{"compound": "amorphous SiO2 with 4.1 OH per nm²", "system": "band of the Si-O stretch of O bonded to Hf and Si (mixed with the bend of OH bonded to Hf and Si; the higher in wavenumber of 2 such; one mode per cell) at the reacting site after the step O-H* + O-Hf(OH)3* → (O)2Hf(OH)2* + H2O (earlier: HfCl4 binds at O-H and loses Cl as HCl, then H2O replaces the grafted group's Cl with OH, releasing HCl (three times)), 1.5 nm² cell", "method": "r2SCAN+rVV10", "remark": "not checked against measurements; one small patch, and a learned potential made the glass; the product may have lower forms", "infrared band strength per cell for out-of-plane polarisation [km/mol]": 280}